First-principles data

Q: What does DFT (r2SCAN) give for Pt2CeB in P6_222?
A: The absorption cross section per particle volume (C_abs/V) for a small sphere immersed in water, 400 to 700 nm is 14 μm²/μm³ and the absorption cross section per particle volume (C_abs/V) for a small sphere immersed in water, 700 to 1350 nm is 4.9 μm²/μm³.

Q: What does DFT (r2SCAN) give for SnBa in Cmcm?
A: The absorption cross section per particle volume (C_abs/V) for a small sphere immersed in water, 400 to 700 nm is 12 μm²/μm³ and the absorption cross section per particle volume (C_abs/V) for a small sphere immersed in water, 700 to 1350 nm is 4.1 μm²/μm³.

Q: What does DFT (r2SCAN) give for GaZnSc4O in Cmcm?
A: The absorption cross section per particle volume (C_abs/V) for a small sphere immersed in water, 400 to 700 nm is 19 μm²/μm³ and the absorption cross section per particle volume (C_abs/V) for a small sphere immersed in water, 700 to 1350 nm is 5.2 μm²/μm³.

Task: estimate the DFT (r2SCAN) result for CrSbSe2 in R-3m.
Answer: absorption cross section per particle volume (C_abs/V) for a small sphere immersed in water, 400 to 700 nm 17 μm²/μm³ and absorption cross section per particle volume (C_abs/V) for a small sphere immersed in water, 700 to 1350 nm 8.2 μm²/μm³

Task: estimate the r²SCAN+rVV10 result for Sr4Ag3Bi8 in P-4m2.
Answer: absorption cross section per particle volume (C_abs/V) for a small sphere immersed in water, 400 to 700 nm 32 μm²/μm³ and absorption cross section per particle volume (C_abs/V) for a small sphere immersed in water, 700 to 1350 nm 4.6 μm²/μm³

Q: What does DFT (r2SCAN) give for Au3Sn2 in Fdd2?
A: The absorption cross section per particle volume (C_abs/V) for a small sphere immersed in water, 400 to 700 nm is 11 μm²/μm³ and the absorption cross section per particle volume (C_abs/V) for a small sphere immersed in water, 700 to 1350 nm is 2.2 μm²/μm³.

Task: estimate the DFT (r2SCAN) result for Ca2CuSn3 in Pmm2.
Answer: absorption cross section per particle volume (C_abs/V) for a small sphere immersed in water, 400 to 700 nm 11 μm²/μm³ and absorption cross section per particle volume (C_abs/V) for a small sphere immersed in water, 700 to 1350 nm 7.5 μm²/μm³

Q: What does DFT (r2SCAN) give for GaPtSr in Pnma?
A: The absorption cross section per particle volume (C_abs/V) for a small sphere immersed in water, 400 to 700 nm is 21 μm²/μm³ and the absorption cross section per particle volume (C_abs/V) for a small sphere immersed in water, 700 to 1350 nm is 8.0 μm²/μm³.

Task: estimate the r²SCAN+rVV10 result for ScGeTe3 in P2_1/m.
Answer: absorption cross section per particle volume (C_abs/V) for a small sphere immersed in water, 400 to 700 nm 11 μm²/μm³ and absorption cross section per particle volume (C_abs/V) for a small sphere immersed in water, 700 to 1350 nm 4.1 μm²/μm³

Q: What does DFT (r2SCAN) give for Zr6PtO in P-1?
A: The absorption cross section per particle volume (C_abs/V) for a small sphere immersed in water, 400 to 700 nm is 14 μm²/μm³ and the absorption cross section per particle volume (C_abs/V) for a small sphere immersed in water, 700 to 1350 nm is 4.7 μm²/μm³.

Task: estimate the DFT (r2SCAN) result for Pd3Sr2Sb2 in C2/m.
Answer: absorption cross section per particle volume (C_abs/V) for a small sphere immersed in water, 400 to 700 nm 20 μm²/μm³ and absorption cross section per particle volume (C_abs/V) for a small sphere immersed in water, 700 to 1350 nm 7.1 μm²/μm³

Q: What does r²SCAN+U give for BaMnAsO6 in P312?
A: The absorption cross section per particle volume (C_abs/V) for a small sphere immersed in water, 400 to 700 nm is 2.6 μm²/μm³ and the absorption cross section per particle volume (C_abs/V) for a small sphere immersed in water, 700 to 1350 nm is 11 μm²/μm³.